Simulation summary

We ran PBE0-D3(BJ)//ωB97X-D3(BJ) on the gas-phase dissociative ionization e⁻ + Ni(CO)2(PMe3) → Ni(CO)2⁺ + PMe3 + 2 e⁻ (remark: not checked against measurements; the double hybrid and the other functionals disagree) and found that its thermochemical reaction threshold ΔE(0 K) is 9.11 eV.
We ran PBEsol + transition-state theory with r²SCAN vibrations on the Ru-Al compound RuAl (Pm-3m) (stoichiometric crystal) (remark: the same calculation in r2SCAN missed its lab check on diffusion in compounds; uses lower magnetic states in which it wasn't relaxed; a lower path may exist) and found that its activation energy for net-transport (not tracer) diffusion of Al at 300 °C is 5.02 eV, its lg D of Al at 100 °C, mass-transport diffusivity rather than tracer diffusivity, D in cm² s⁻¹ is -68.1, its lg D of Al at 300 °C, mass-transport diffusivity rather than tracer diffusivity, D in cm² s⁻¹ is -44.5 and its lg D of Al at 400 °C, mass-transport diffusivity rather than tracer diffusivity, D in cm² s⁻¹ is -37.9.